First-principles data

compound & space group & system & measured & functional & remark & formation energy per atom [eV per atom] \\
\hline
ordered Zr0.5Ti2.5CN & C2 & - & - & vdW-DF2 & - & -1.13 \\
Ga2InAlP4 & P3m1 & P3m1 order with 30% unlike pairs & - & PBE+D4 & doubtful: it includes the strain energy of another functional's geometry & -0.40 \\
Mo1 Se4 Sn1 & Imma & - & - & RPBE & doubtful: it includes the strain energy of another functional's geometry & -0.27 \\
TaVW2S8 & Pmm2 & - & - & DFT (LDA) & doubtful & -1.18 \\
C3 Ge1 Si4 & P-43m & - & - & DFT (LDA) & - & 0.19 \\
Al1 Bi1 O6 Sc2 & R3 & - & - & DFT-PBEsol & - & -2.86 \\
Au1 In1 Te2 & I4/mcm & - & - & DFT-PBE & - & 0.13 \\
In2 S4 Zn1 & Aem2 & - & - & PET-OMat-S (machine-learned potential) & - & -0.63 \\
Ba1 In3 Na1 P4 & P-43m & - & - & DFT-PBE & - & -0.25 \\
Cl8 Nb1 Sb1 & C2/m & - & - & PET-MAD-S 1.6 (machine-learned potential) & doubtful: it includes the strain energy of another functional's geometry & -1.10 \\
Hf1 O8 Si2 Ta1 & C2/m & - & - & PBE+D3(BJ) & - & -2.76 \\
Cs2Ge2Cl3I3 & P-4m2 & - & - & DFT-PBEsol & - & -1.32 \\
Mg2CdCo3O6 & P3m1 & - & - & optB88-vdW & doubtful: it includes the strain energy of another functional's geometry & -1.64 \\
As1 Ca2 Cl3 P2 Si2 & Cm & - & - & DFT-PBEsol & - & -0.82 \\
NiGa4 & I4/mmm & - & - & DFT-r2SCAN & - & -0.15 \\
Li6GeWS8 & P-42m & - & - & DFT-PBE & - & -0.91 \\
SnO2 & P6222 & - & SnO2 (tetragonal, P42/mnm): formation enthalpy -1.995 eV/atom (298.15 K) & DFT-PBEsol & - & -1.29 \\
Cl4 Cu1 Ga1 & P2/m & - & - & DFT (LDA) & doubtful: it includes the strain energy of another functional's geometry & -1.00 \\
Ca1 Ge6 N8 & Imm2 & - & - & AM05 & doubtful: it includes the strain energy of another functional's geometry & -0.21 \\
Ag2 H1 I1 O1 & Pnma & - & - & PBE+D3(BJ) & doubtful: it includes the strain energy of another functional's geometry & -0.39 \\
ordered Hg0.5Zn0.5Te & P-4m2 & - & - & MACE-MPA-0 (machine-learned potential) & - & -0.33 \\
CdZnTe2 & P3m1 & - & - & DFT (LDA) & - & -0.24 \\
Cr3 Nb1 O9 Rb1 & Pmn21 & - & - & PBE+U & - & -2.28 \\
O5 Sn1 W1 & Pmn21 & - & - & DFT-PBEsol & doubtful: it includes the strain energy of another functional's geometry & -1.75 \\
TaVO5 & Pm & - & - & RPBE & doubtful: it includes the strain energy of another functional's geometry & -2.26 \\
Al6 Cr6 Ho1 & Immm & - & - & DFT-PBE & - & -0.11 \\
As1 Cr1 Lu1 S1 & P4/nmm & - & - & DFT-PBE & doubtful: it includes the strain energy of another functional's geometry & -0.87 \\
ordered Sn0.5Si0.5O2 & I-4 & - & - & DFT-PBE & - & -2.05 \\
ordered W0.75Mo0.25O3 & Amm2 & - & - & MS2 & doubtful: it includes the strain energy of another functional's geometry & -2.03 \\
C2 Si1 Ta1 & P3m1 & - & - & PW91 & - & -0.03 \\
Ge1 Pt3 Si2 Ti3 & P-6 & - & - & MACE-MPA-0 (machine-learned potential) & - & -0.88 \\
H6 Si1 Zn1 & Imma & - & - & PET-OMat-S (machine-learned potential) & - & 0.17 \\